Relaxed structures from a DFT study of interstitial Fe in Al2SbAs (P-4m2)

They can include metastable forms and reference structures, such as a clean host or a free molecule. Learned potentials proposed many of the starting structures, and made any amorphous part.

A periodic cell (Al24As12FeSb12, charge +1, atomic moments summing to 2.9 μB), relaxed in r2SCAN+rVV10 with forces of up to 0.29 eV/Å left:
49
Lattice="-4.1789 -8.3578 -5.9181 4.1789 -8.3578 5.9181 -8.3578 4.1789 5.9181" pbc="T T T"
As -6.276 -6.214 -2.924
Al -2.073 -8.328 -1.655
Al -2.095 -12.517 -1.626
Al -6.294 -8.411 -1.642
Al -2.097 -4.167 -1.641
Fe -6.233 -6.274 -0.197
Sb -4.171 -8.348 -0.051
Sb -4.223 -4.173 -0.056
Sb -0.015 -16.678 -0.012
Sb -4.179 -12.52 -0.02
Sb -0.017 -12.506 -0.018
Sb -8.354 -4.161 -0.04
Al 0.008 -10.408 1.548
Al 0.005 -2.067 1.544
Al -0.002 -14.591 1.584
Al -4.224 -10.429 1.562
Al -8.36 -6.275 1.573
Al -4.169 -6.279 1.594
Al 0.006 -6.242 1.556
Al -8.353 -2.065 1.569
Al -4.215 -2.075 1.562
As -6.281 -10.438 2.942
As 2.068 -10.422 2.943
As -2.102 -10.326 2.88
As -10.453 -6.25 2.927
As -6.271 -6.262 2.938
As -2.079 -6.219 2.929
As -10.443 -2.068 2.923
As -6.278 -2.07 2.935
As -2.096 -2.089 2.897
Al -2.125 -12.368 4.208
Al -6.294 -12.529 4.293
Al -6.282 -8.366 4.308
Al -2.087 -8.286 4.31
Al 2.083 -8.331 4.296
Al -6.274 -4.147 4.29
Al -2.095 -4.147 4.307
Al -6.304 0.034 4.271
Sb -4.185 -8.342 5.887
Sb 0.006 -8.331 5.908
Sb -4.189 -4.168 5.889
Sb -8.361 -4.148 5.879
Sb -8.374 0.021 5.885
Sb -4.215 -0.012 5.884
Al -4.215 -6.255 7.482
Al -0.027 -6.242 7.515
Al -4.188 -2.096 7.503
As -2.125 -6.243 8.847
As -6.277 -2.067 8.852

A periodic cell (Al24As12FeSb12, charge +2, atomic moments summing to 3.5 μB), relaxed in r2SCAN+rVV10 with forces of up to 0.12 eV/Å left:
49
Lattice="-4.1789 -8.3578 -5.9181 4.1789 -8.3578 5.9181 -8.3578 4.1789 5.9181" pbc="T T T"
As -2.111 -10.427 -2.929
As -6.302 -6.28 -2.946
As -2.102 -6.281 -2.931
Al -6.198 -4.167 -1.671
Al -6.299 -8.354 -1.575
Al -2.096 -12.615 -1.532
Al -2.101 -4.095 -1.534
Al -2.104 -8.356 -1.445
Sb -4.235 -8.356 0.041
Sb -8.377 -8.348 0.03
Sb -8.301 -4.177 -0.026
Sb -4.199 -4.192 0.02
Sb 0.011 -4.186 0.014
Al -0.066 -14.609 1.601
Al -4.193 -10.451 1.615
Al -0.022 -10.44 1.609
Al -8.308 -6.276 1.628
Al -4.19 -6.269 1.625
Al -0.035 -6.261 1.624
Fe -10.438 -4.176 1.607
Al -8.298 -2.07 1.625
Al -4.189 -2.084 1.594
Al -0.085 -2.108 1.617
As -6.27 -10.44 2.988
As -2.103 -10.428 2.964
As -6.259 -6.26 3.009
As -2.108 -6.269 2.984
As -6.249 -2.093 2.999
As -2.13 -2.084 2.994
Al -6.254 -12.535 4.299
Al -6.251 -8.361 4.34
Al -2.087 -8.354 4.339
Al 2.012 -8.356 4.253
Al -2.11 -4.184 4.331
Al -6.264 0.009 4.33
Al -6.248 -4.175 4.353
Sb -4.172 -8.362 5.942
Sb 0.005 -8.357 5.929
Sb 4.127 -8.365 5.884
Sb -8.337 -8.343 5.932
Sb -4.172 -4.172 5.948
Sb -0.022 -4.161 5.923
Sb -8.323 -4.167 5.955
Al -4.163 -6.264 7.521
Al -0.015 -6.26 7.501
Al -4.166 -2.086 7.526
As -6.269 -6.273 8.854
As -2.084 -6.269 8.894
As -6.27 -2.081 8.858

A periodic cell (Al24As12FeSb12, charge +2, atomic moments summing to 3.5 μB), relaxed in r2SCAN+rVV10 with forces of up to 0.14 eV/Å left:
49
Lattice="-4.1789 -8.3578 -5.9181 4.1789 -8.3578 5.9181 -8.3578 4.1789 5.9181" pbc="T T T"
Sb -4.18 -8.38 -5.875
As -6.273 -6.274 -2.954
As -2.074 -10.496 -2.889
As -2.083 -6.305 -2.909
Al -2.082 -8.388 -1.561
Al -6.245 -8.317 -1.583
Al -6.263 -4.195 -1.593
Al -2.07 -4.209 -1.58
Al -2.092 -12.587 -1.54
Sb -0.004 -12.574 0.048
Sb -4.179 -8.408 0.019
Sb -0.003 -8.389 0.045
Sb -4.171 -4.256 -0.007
Sb -8.319 -4.243 0.045
Sb 0.006 -4.234 0.034
Sb -8.331 -8.384 0.088
Al -4.177 -2.129 1.474
Al 0.012 -14.654 1.631
Al -4.182 -10.483 1.626
Al 0.002 -10.487 1.624
Al -4.178 -6.321 1.603
Al 0.008 -6.307 1.638
Al -8.424 -2.138 1.587
Al 0.109 -2.128 1.572
Al -8.336 -6.26 1.711
As -6.242 -10.487 3.024
As -2.089 -10.472 2.975
As 2.085 -10.475 3.001
As -6.229 -6.335 3.011
As -2.102 -6.313 2.966
As 2.081 -6.301 3.011
As -6.239 -2.132 2.992
As -2.08 -2.11 2.953
Al -2.091 -8.395 4.33
Al -2.09 -4.26 4.343
Fe -4.127 -2.152 4.28
Al -6.254 -12.567 4.391
Al -6.269 -8.411 4.393
Al 2.1 -8.393 4.354
Al -6.282 -4.276 4.375
Al -6.261 0.012 4.371
Sb -0.003 -8.354 5.923
Sb -0.014 -4.2 5.946
Sb -4.151 -8.39 5.961
Sb -4.172 -4.24 6.019
Al -0.001 -6.287 7.528
Al -4.17 -6.377 7.63
Al -4.169 -2.135 7.641
As -2.058 -6.284 8.927

A periodic cell (Al24As12FeSb12, charge -1, atomic moments summing to 2.6 μB), relaxed in r2SCAN+rVV10 with forces of up to 0.27 eV/Å left:
49
Lattice="-4.1789 -8.3578 -5.9181 4.1789 -8.3578 5.9181 -8.3578 4.1789 5.9181" pbc="T T T"
Al -4.181 -7.355 -3.603
As -6.313 -6.134 -2.998
Fe -4.177 -9.426 -2.221
Al -2.1 -8.19 -1.666
Al -1.981 -12.547 -1.571
Al -6.234 -8.181 -1.644
Al -6.266 -4.108 -1.604
Al -2.081 -4.095 -1.647
Sb -4.156 -12.471 -0.04
Sb -0.027 -8.375 -0.037
Sb -8.333 -8.307 -0.028
Sb -8.372 -4.109 -0.02
Sb -4.161 -4.121 -0.022
Sb 0.003 -12.784 0.105
Sb -4.148 -8.288 0.143
Al 0.003 -1.986 1.405
Al -0.015 -10.546 1.458
Al -0.009 -6.265 1.533
Al -4.171 -10.431 1.632
Al -8.356 -6.203 1.558
Al -4.188 -6.153 1.632
Al -8.337 -2.005 1.554
Al -4.178 -2.015 1.558
As -6.274 -10.389 2.935
As -2.056 -10.412 2.94
As -2.071 -6.243 2.942
As -10.396 -1.963 2.909
As -6.254 -2.028 2.932
As -10.433 -6.299 2.953
As -6.292 -6.21 2.962
As -2.099 -2.108 2.952
Al 2.053 -8.316 4.204
Al -6.262 -12.483 4.261
Al -6.378 -8.303 4.348
Al -2.087 -8.33 4.283
Al -2.081 -4.178 4.31
Al -6.287 -4.116 4.303
Al -6.257 0.058 4.297
Sb -4.19 -8.303 5.848
Sb 0.015 -8.294 5.878
Sb -4.18 -4.135 5.888
Sb -8.361 0.006 5.874
Al -4.191 -6.234 7.471
Al -0.014 -6.2 7.469
Al -4.176 -2.045 7.478
As -6.299 -6.225 8.798
As -2.095 -6.222 8.832
As -6.286 -2.042 8.809
Sb -4.21 -4.108 11.664

A periodic cell (Al48As24FeSb24, charge +2, atomic moments summing to 3.6 μB), relaxed in r2SCAN+rVV10:
97
Lattice="0 8.3578 11.8363 8.3578 -12.5367 0 8.3578 12.5367 0" pbc="T T T"
Sb 4.182 -4.159 -0.001
Sb 8.35 -0.01 -0.001
Sb 12.539 -0.012 0
Sb 8.348 4.195 0.003
Sb 12.539 4.194 0.005
Fe 2.09 2.087 0.062
Al 8.37 -6.257 1.62
Al 4.162 -2.095 1.622
Al 8.356 -2.102 1.593
Al 12.535 -2.103 1.594
Al 8.377 2.091 1.58
Al 12.515 2.09 1.58
Al 4.161 6.281 1.62
Al 8.355 6.288 1.596
Al 12.535 6.287 1.598
Al 8.371 10.442 1.62
Al 8.285 -10.445 1.674
Al 4.254 2.088 1.678
As 6.271 -6.267 2.955
As 10.443 -6.255 2.975
As 6.265 -2.082 2.951
As 10.445 -2.082 2.951
As 2.089 2.093 2.954
As 6.319 2.087 2.997
As 10.445 2.091 2.96
As 14.575 2.087 2.993
As 6.261 6.269 2.954
As 10.444 6.265 2.954
As 10.444 10.439 2.974
As 6.268 10.455 2.951
Al 6.267 -4.171 4.316
Al 10.445 -4.154 4.327
Al 2.088 -0.028 4.332
Al 6.272 -0.023 4.345
Al 10.445 0 4.314
Al 14.617 -0.022 4.341
Al 2.086 4.212 4.335
Al 6.271 4.201 4.335
Al 10.445 4.182 4.32
Al 14.62 4.2 4.333
Al 10.443 8.337 4.329
Al 6.264 8.364 4.315
Sb 8.358 -4.17 5.915
Sb 4.176 0.012 5.918
Sb 8.371 -0.004 5.924
Sb 12.521 -0.004 5.924
Sb 4.179 4.169 5.916
Sb 8.36 4.195 5.917
Sb 12.532 4.19 5.917
Sb 4.175 8.367 5.916
Sb 8.349 8.353 5.908
Sb 12.538 8.351 5.907
Sb 8.357 12.547 5.915
Sb 8.353 16.704 5.917
Al 8.33 -6.267 7.491
Al 8.335 -2.089 7.518
Al 4.176 2.09 7.524
Al 8.331 2.098 7.492
Al 12.56 2.095 7.494
Al 4.202 6.27 7.492
Al 8.357 6.278 7.519
Al 12.533 6.276 7.516
Al 4.197 10.448 7.519
Al 8.378 10.446 7.494
Al 12.514 10.445 7.493
Al 8.357 14.624 7.522
As 10.444 2.154 8.829
As 2.086 6.205 8.826
As 6.249 -2.084 8.858
As 10.444 -2.089 8.919
As 6.269 2.09 8.883
As 6.264 6.272 8.882
As 10.445 6.278 8.876
As 14.625 6.271 8.882
As 6.283 10.451 8.857
As 10.446 10.451 8.877
As 6.264 14.626 8.883
As 10.444 14.622 8.877
Al 6.247 -0.012 10.215
Al 10.443 0.102 10.158
Al 6.264 4.182 10.241
Al 14.623 4.181 10.242
Al 2.086 8.256 10.155
Al 6.282 8.377 10.211
Al 10.444 8.362 10.232
Al 14.605 8.377 10.21
Al 6.281 12.522 10.214
Al 10.444 12.538 10.237
Al 2.089 4.153 10.255
Al 10.443 4.21 10.252
Sb 8.369 -4.165 11.828
Sb 8.369 -0.01 11.831
Sb 8.351 4.163 11.831
Sb 12.537 4.164 11.83
Sb 4.161 8.37 11.829
Sb 4.161 12.525 11.834
Sb 8.353 16.737 11.831

A periodic cell (Al48As24FeSb24, atomic moments summing to 2.2 μB), relaxed in r2SCAN+rVV10:
97
Lattice="0 8.3578 11.8363 8.3578 -12.5367 0 8.3578 12.5367 0" pbc="T T T"
Sb 8.359 -8.354 0.002
Sb 4.183 -4.176 0.005
Sb 8.364 -4.185 0.003
Sb 12.541 -4.187 0.002
Sb 4.185 -0.004 0
Fe 2.091 2.087 0.017
Sb 8.362 4.179 -0.001
Sb 8.363 8.361 0.004
Sb 8.358 12.53 0.002
Al 8.373 -10.449 1.591
Al 8.37 -6.269 1.608
Al 4.178 -2.089 1.607
Al 8.36 -2.09 1.594
Al 12.544 -2.092 1.593
Al 4.175 2.09 1.589
Al 8.358 2.088 1.594
Al 12.546 2.09 1.594
Al 4.178 6.266 1.608
Al 8.36 6.269 1.596
Al 12.546 6.267 1.595
Al 8.369 10.447 1.607
As 6.275 -6.268 2.963
As 10.452 -6.264 2.968
As 6.272 -2.093 2.961
As 10.452 -2.089 2.956
As 2.095 2.09 2.961
As 6.263 2.089 2.954
As 10.451 2.087 2.954
As 14.641 2.088 2.953
As 6.272 6.269 2.962
As 10.453 6.264 2.956
As 6.273 10.445 2.961
As 10.452 10.443 2.966
Al 6.274 -4.18 4.325
Al 10.452 -4.173 4.328
Al 2.097 -0.005 4.319
Al 6.27 -0.001 4.319
Al 10.452 0 4.32
Al 14.634 -0.001 4.32
Al 2.093 4.184 4.323
Al 6.271 4.178 4.321
Al 10.452 4.175 4.319
Al 14.631 4.177 4.321
Al 10.451 8.349 4.324
Al 6.275 8.358 4.325
Sb 8.363 -4.178 5.924
Sb 4.184 0.001 5.92
Sb 8.362 0 5.915
Sb 12.543 -0.002 5.916
Sb 0.003 4.182 5.919
Sb 4.184 4.18 5.918
Sb 8.363 4.17 5.916
Sb 12.541 4.173 5.916
Sb 4.186 8.358 5.921
Sb 8.365 8.352 5.924
Sb 12.54 8.35 5.92
Sb 8.367 12.539 5.917
Al 8.362 -6.267 7.521
Al 8.356 -2.086 7.517
Al 4.181 2.092 7.516
Al 8.363 2.085 7.519
Al 12.544 2.085 7.517
Al 4.184 6.269 7.519
Al 8.362 6.258 7.516
Al 12.541 6.26 7.517
Al 4.191 10.449 7.518
Al 8.369 10.448 7.513
Al 12.538 10.445 7.512
Al 8.366 14.63 7.515
As 6.27 -2.09 8.874
As 10.452 -2.088 8.877
As 6.27 2.09 8.878
As 10.454 2.077 8.883
As 2.094 6.279 8.886
As 6.274 6.266 8.881
As 10.451 6.262 8.879
As 14.629 6.267 8.881
As 6.278 10.447 8.874
As 10.453 10.446 8.88
As 6.277 14.626 8.879
As 10.451 14.628 8.882
Al 6.274 -0.006 10.232
Al 10.453 -0.01 10.248
Al 2.094 4.184 10.245
Al 6.272 4.177 10.245
Al 10.452 4.171 10.243
Al 14.631 4.177 10.244
Al 2.092 8.368 10.247
Al 6.273 8.363 10.234
Al 10.452 8.353 10.241
Al 14.631 8.363 10.234
Al 6.276 12.53 10.233
Al 10.454 12.537 10.243
Sb 8.361 8.357 11.833
Sb 12.543 8.358 11.834
Sb 4.19 12.542 11.835
Sb 12.547 12.535 11.833

A periodic cell (Al48As24FeSb24, charge +1, atomic moments summing to 2.9 μB), relaxed in r2SCAN+rVV10:
97
Lattice="0 8.3578 11.8363 8.3578 -12.5367 0 8.3578 12.5367 0" pbc="T T T"
Sb 8.346 -8.357 0.006
Sb 4.183 -4.167 0.004
Sb 8.356 -4.196 -0.001
Sb 12.54 -4.192 0.001
Fe 2.08 2.047 0.029
Sb 4.196 4.185 0.002
Sb 8.357 4.188 0.005
Sb 12.542 4.184 0.002
Sb 8.356 8.373 0.001
Al 8.367 -6.263 1.62
Al 4.171 -2.092 1.619
Al 8.358 -2.102 1.593
Al 12.539 -2.1 1.595
Al 4.209 2.103 1.633
Al 8.364 2.086 1.586
Al 12.521 2.085 1.585
Al 4.175 6.276 1.62
Al 8.36 6.281 1.598
Al 12.539 6.275 1.598
Al 8.373 10.451 1.614
Al 8.312 -10.423 1.658
As 6.269 -6.274 2.963
As 10.449 -6.262 2.972
As 6.27 -2.093 2.959
As 10.448 -2.089 2.956
As 2.085 2.087 2.961
As 6.286 2.075 2.974
As 10.443 2.087 2.96
As 14.591 2.074 2.982
As 6.272 6.263 2.963
As 10.449 6.261 2.959
As 6.272 10.445 2.955
As 10.449 10.438 2.975
Al 6.268 -4.182 4.324
Al 10.448 -4.167 4.329
Al 2.091 -0.019 4.331
Al 6.27 -0.02 4.336
Al 10.448 -0.004 4.319
Al 14.62 -0.024 4.34
Al 2.089 4.195 4.328
Al 6.272 4.178 4.327
Al 10.447 4.176 4.325
Al 14.62 4.18 4.331
Al 10.448 8.34 4.33
Al 6.273 8.356 4.321
Sb 8.359 -4.179 5.92
Sb 4.179 -0.002 5.922
Sb 8.366 -0.009 5.92
Sb 12.528 -0.009 5.927
Sb 4.181 4.167 5.913
Sb 8.359 4.175 5.921
Sb 12.534 4.177 5.924
Sb 8.358 8.345 5.918
Sb 12.539 8.344 5.917
Sb 4.183 8.358 5.916
Sb 8.359 12.534 5.918
Sb 8.356 16.701 5.914
Al 8.338 -6.277 7.498
Al 8.345 -2.093 7.517
Al 4.178 2.085 7.518
Al 8.352 2.083 7.51
Al 12.543 2.084 7.514
Al 4.199 6.261 7.498
Al 8.359 6.262 7.52
Al 12.536 6.264 7.522
Al 4.195 10.44 7.519
Al 8.375 10.439 7.505
Al 12.525 10.437 7.505
Al 8.36 14.62 7.517
As 2.088 6.205 8.837
As 6.26 -2.088 8.867
As 10.447 -2.11 8.895
As 6.269 2.089 8.878
As 10.445 2.087 8.873
As 6.267 6.268 8.885
As 10.447 6.257 8.882
As 14.628 6.269 8.887
As 6.281 10.448 8.866
As 10.449 10.439 8.883
As 6.27 14.625 8.879
As 10.447 14.613 8.878
Al 6.256 -0.007 10.222
Al 10.45 0.014 10.235
Al 6.267 4.175 10.244
Al 10.448 4.173 10.249
Al 14.626 4.176 10.244
Al 2.099 8.271 10.155
Al 10.449 8.346 10.239
Al 6.271 8.37 10.226
Al 14.631 8.373 10.229
Al 6.287 12.529 10.222
Al 10.449 12.529 10.243
Al 2.09 4.149 10.254
Sb 8.352 8.347 11.835
Sb 12.547 8.347 11.834
Sb 0.031 8.375 11.835
Sb 4.158 8.358 11.83

A periodic cell (Al24As12FeSb12, charge +2, atomic moments summing to 3.5 μB), relaxed in r2SCAN+rVV10 with forces of up to 0.11 eV/Å left:
49
Lattice="-4.1789 -8.3578 -5.9181 4.1789 -8.3578 5.9181 -8.3578 4.1789 5.9181" pbc="T T T"
Sb -4.18 -8.337 -5.894
As -6.253 -6.255 -2.918
As -2.061 -6.246 -2.914
Al -2.079 -12.516 -1.641
Al -2.059 -8.345 -1.583
Al -2.051 -4.158 -1.57
Al -6.265 -8.437 -1.521
Al -6.256 -4.156 -1.453
Sb -8.369 -8.329 0.013
Sb -4.143 -8.34 0.014
Sb -8.384 -4.155 0.04
Sb -4.124 -4.16 0.04
Al 0.074 -14.625 1.619
Al -4.213 -10.419 1.616
Al 0.079 -10.397 1.622
Al -8.349 -6.253 1.61
Al -4.181 -6.256 1.616
Al 0.029 -6.246 1.601
Al -8.345 -2.074 1.627
Al -4.189 -2.069 1.627
Al 0.03 -2.074 1.601
Fe -2.102 -12.54 1.671
As -2.07 -6.253 2.947
As -2.066 -2.077 2.947
As -6.278 -10.444 2.979
As -2.066 -10.427 2.996
As -10.431 -6.239 2.975
As -6.265 -6.239 2.969
As -6.263 -2.078 2.983
Al -6.272 -12.52 4.347
Al -6.206 -8.333 4.267
Al 2.106 -8.33 4.33
Al -6.253 -4.162 4.338
Al -2.161 -4.164 4.274
Al -6.269 0.007 4.33
Al -2.099 -8.25 4.398
Sb -4.2 -8.351 5.948
Sb -8.321 -8.331 5.907
Sb 0.023 -8.344 5.937
Sb -8.337 -4.157 5.937
Sb -4.172 -4.16 5.938
Sb -0.02 -4.165 5.88
Sb -8.334 0.019 5.942
Al -0.053 -6.265 7.542
Al -4.166 -6.245 7.519
Al -4.171 -2.067 7.509
As -6.23 -6.252 8.916
As -2.101 -6.248 8.914
As -6.248 -2.077 8.887

A periodic cell (Al24As12FeSb12, charge +2, atomic moments summing to 3.5 μB), relaxed in r2SCAN+rVV10 with forces of up to 0.20 eV/Å left:
49
Lattice="-4.1789 -8.3578 -5.9181 4.1789 -8.3578 5.9181 -8.3578 4.1789 5.9181" pbc="T T T"
As -6.246 -6.255 -2.938
Al -2.067 -12.54 -1.562
Al -2.078 -8.403 -1.575
Al -6.242 -8.338 -1.589
Al -6.236 -4.16 -1.603
Al -2.07 -4.115 -1.576
Sb -4.158 -12.526 0.012
Sb -8.337 -8.356 -0.009
Sb -4.157 -8.349 0.008
Sb -12.487 -4.172 0.015
Sb -8.339 -4.202 -0.034
Sb -4.158 -4.18 0.011
Al -8.33 -2.078 1.458
Al -0.043 -14.603 1.565
Al -4.162 -10.442 1.592
Al -8.339 -6.268 1.57
Al -4.148 -6.267 1.595
Al -4.081 -2.07 1.551
Al 0.023 -10.494 1.699
Al 0.035 -6.253 1.654
Al 0.029 -1.999 1.699
As -6.251 -10.433 2.946
As -6.255 -6.284 2.925
As -6.266 -2.084 2.942
As -2.083 -10.428 2.975
As -10.391 -6.282 2.978
As -2.068 -6.259 2.957
As -10.391 -2.081 2.96
As -2.072 -2.085 2.998
Al -6.249 -12.515 4.297
Al -6.249 -8.355 4.3
Al -2.056 -8.342 4.318
Al -6.219 -4.236 4.297
Al -2.06 -4.186 4.333
Al -6.221 0.076 4.301
Al 2.118 -8.332 4.353
Fe -8.337 -2.061 4.372
Sb -8.309 -8.321 5.931
Sb -4.159 -8.307 5.889
Sb 0.018 -8.331 5.927
Sb -4.159 -4.155 5.908
Sb -8.308 -4.214 5.968
Sb -8.304 0.072 5.98
Al -4.159 -6.241 7.493
Al 0.03 -6.248 7.515
Al -4.158 -2.077 7.509
As -2.077 -6.235 8.849
As -6.214 -6.234 8.898
As -6.225 -2.078 8.896

A periodic cell (Al24As12FeSb12, atomic moments summing to 2.1 μB), relaxed in r2SCAN+rVV10:
49
Lattice="-4.1789 -8.3578 -5.9181 4.1789 -8.3578 5.9181 -8.3578 4.1789 5.9181" pbc="T T T"
As -2.116 -10.423 -2.961
As -6.301 -6.251 -2.958
As -2.126 -6.247 -2.962
Al -2.103 -12.52 -1.594
Al -6.283 -8.34 -1.6
Al -2.129 -8.336 -1.606
Al -6.303 -4.162 -1.598
Al -2.133 -4.163 -1.594
Sb -0.023 -12.516 0
Sb -4.202 -8.33 0.003
Sb -0.035 -8.349 -0.009
Sb -8.389 -4.16 0.004
Sb -4.215 -4.163 0.002
Sb -0.029 -4.156 -0.016
Al -0.037 -14.604 1.595
Al -4.204 -10.42 1.584
Al -0.035 -10.43 1.596
Al -8.385 -6.255 1.592
Al -0.026 -6.269 1.577
Al -4.205 -6.242 1.599
Al -8.393 -2.068 1.593
Al -4.21 -2.084 1.599
Al -0.034 -2.045 1.574
As -6.289 -10.432 2.957
As -2.12 -10.434 2.96
As 2.057 -10.437 2.959
As -6.295 -6.253 2.96
As 2.067 -6.256 2.956
As -2.116 -6.249 2.965
Fe -0.078 -4.14 2.957
As -6.303 -2.071 2.962
As -2.121 -2.075 2.966
Al -6.293 -12.52 4.317
Al -6.292 -8.342 4.316
Al -2.11 -8.342 4.319
Al 2.048 -8.345 4.314
Al -6.302 -4.162 4.314
Al -6.284 0.015 4.325
Al -2.152 -4.164 4.352
Sb -0.028 -8.355 5.921
Sb -4.203 -8.34 5.914
Sb 4.144 -8.326 5.906
Sb -4.228 -4.161 5.937
Sb -0.028 -4.166 5.933
Sb -4.195 0.019 5.914
Al -4.211 -6.26 7.518
Al -0.029 -6.269 7.505
Al -4.201 -2.06 7.513
As -2.116 -6.254 8.878

A periodic cell (Al24As12FeSb12, atomic moments summing to 2.2 μB), relaxed in r2SCAN+rVV10:
49
Lattice="-4.1789 -8.3578 -5.9181 4.1789 -8.3578 5.9181 -8.3578 4.1789 5.9181" pbc="T T T"
As -2.073 -10.431 -2.926
As -6.281 -6.274 -2.911
As -2.066 -6.297 -2.89
Al -1.962 -12.552 -1.63
Al -6.277 -8.359 -1.561
Al -6.274 -4.179 -1.561
Al -2.076 -8.373 -1.536
Al -2.091 -4.206 -1.549
Sb 0.002 -16.643 0.013
Sb -4.091 -12.541 -0.021
Sb -8.377 -8.327 0.002
Sb -4.186 -8.34 0.039
Sb 0.018 -8.307 0.047
Sb -8.365 -4.175 0.032
Sb -4.184 -4.178 0.039
Sb 0.014 -4.113 0.033
Sb 0.024 -12.474 0.197
Al -4.119 -10.452 1.577
Al -8.355 -6.259 1.623
Al -4.193 -6.256 1.643
Al -0.043 -6.201 1.617
Al -8.374 -2.074 1.605
Al -4.19 -2.091 1.637
Al 0.004 -2.033 1.641
Al 0.009 -14.598 1.705
Al 0.009 -10.34 1.685
As -6.208 -10.554 2.946
As 2.107 -10.491 3.004
As -2.084 -10.434 3.013
As 2.041 -6.391 2.975
As -2.104 -6.255 3.006
As -6.285 -6.245 2.995
As -6.286 -2.095 2.981
As -2.09 -2.081 2.994
Fe -8.332 -9.949 4.03
Al -6.249 -12.602 4.328
Al -6.368 -8.351 4.291
Al -6.276 -0.003 4.317
Al 2.049 -8.428 4.367
Al -2.119 -8.346 4.371
Al -6.257 -4.165 4.356
Al -2.06 -4.168 4.368
Sb -4.253 -8.36 5.904
Sb -4.162 -4.155 5.946
Sb -0.025 -8.367 5.967
Al -4.195 -6.272 7.502
Al 0.011 -6.251 7.521
Al -4.186 -2.035 7.501
As -2.099 -6.296 8.861

A periodic cell (Al24As12FeSb12, atomic moments summing to 2.1 μB), relaxed in r2SCAN+rVV10 with forces of up to 0.30 eV/Å left:
49
Lattice="-4.1789 -8.3578 -5.9181 4.1789 -8.3578 5.9181 -8.3578 4.1789 5.9181" pbc="T T T"
As -2.105 -10.408 -2.952
As -6.293 -6.23 -2.952
As -2.127 -6.232 -2.942
Al -2.099 -12.494 -1.597
Al -6.287 -8.32 -1.602
Al -2.148 -8.322 -1.551
Al -6.27 -4.146 -1.585
Al -2.091 -4.145 -1.597
Sb -0.027 -16.68 0.002
Sb -4.191 -12.501 0.002
Sb -0.021 -12.515 0.009
Sb -4.223 -8.319 0.035
Sb -0.019 -8.328 0.028
Sb -8.375 -4.135 -0.011
Sb -4.18 -4.139 0.004
Sb -0.012 -4.134 0.009
Al -0.024 -14.605 1.602
Al -4.2 -10.423 1.611
Al -0.019 -10.43 1.596
Al -8.363 -6.252 1.577
Al -4.185 -6.215 1.608
Al -0.013 -6.222 1.592
Al -4.197 -2.056 1.601
Al -8.39 -2.022 1.586
Al -0.015 -2.042 1.605
As -6.29 -10.415 2.971
As -2.105 -10.417 2.968
As 2.066 -10.413 2.965
As -6.272 -6.241 2.967
As -2.096 -6.233 2.968
As 2.069 -6.23 2.969
Fe -8.499 -4.132 2.973
As -2.108 -2.055 2.963
As -6.29 -2.036 2.961
Al -6.298 -12.503 4.328
Al -6.299 -8.327 4.325
Al -2.102 -8.324 4.324
Al 2.066 -8.322 4.317
Al -6.275 -4.141 4.332
Al -2.107 -4.141 4.325
Al -6.295 0.049 4.318
Sb -4.203 -8.307 5.912
Sb -0.015 -8.324 5.926
Sb -4.194 -4.134 5.928
Sb -4.198 0.023 5.912
Al -4.207 -6.227 7.517
Al -0.023 -6.23 7.516
Al -4.203 -2.051 7.527
As -2.115 -6.228 8.876

A periodic cell (Al24As12FeSb12, charge +1, atomic moments summing to 2.8 μB), relaxed in r2SCAN+rVV10:
49
Lattice="-4.1789 -8.3578 -5.9181 4.1789 -8.3578 5.9181 -8.3578 4.1789 5.9181" pbc="T T T"
As -2.089 -10.46 -2.953
As -2.089 -6.29 -2.958
As -6.232 -6.188 -2.904
Al -2.08 -12.56 -1.617
Al -2.085 -8.374 -1.598
Al -2.098 -4.191 -1.621
Al -6.255 -8.352 -1.501
Al -6.272 -4.1 -1.506
Sb -4.132 -12.558 0.023
Sb -4.144 -8.374 0.035
Sb -8.388 -4.197 0.029
Sb -4.149 -4.198 0.022
Sb -0.016 -4.195 -0.023
Al 0.021 -14.612 1.588
Al -4.171 -10.471 1.615
Al 0.007 -10.473 1.561
Al -8.354 -6.288 1.613
Al -4.173 -6.283 1.619
Al 0.006 -6.28 1.567
Al -8.357 -2.099 1.602
Al -4.18 -2.122 1.621
Al 0.02 -2.137 1.592
Fe -2.14 -0.018 1.897
As -6.267 -10.464 2.962
As -2.063 -10.458 2.957
As -6.261 -6.283 2.966
As -2.063 -6.285 2.959
As -2.062 -2.182 3.014
As -6.265 -2.101 2.963
Al 2.09 -8.38 4.234
Al -6.247 -12.554 4.296
Al -6.249 -8.373 4.315
Al -2.11 -8.371 4.298
Al -6.265 -4.195 4.315
Al -6.277 -0.018 4.321
Al -2.07 -4.273 4.406
Sb -8.347 -8.378 5.888
Sb -4.163 -8.384 5.916
Sb 0.024 -8.379 5.892
Sb 4.157 -8.38 5.9
Sb -8.352 -4.195 5.907
Sb -4.189 -4.194 5.926
Sb -4.201 -0.009 5.929
Al -4.168 -6.296 7.494
Al 0.013 -6.278 7.541
Al -4.168 -2.103 7.507
As -6.264 -6.301 8.84
As -6.267 -2.097 8.849
As -2.089 -6.296 8.877
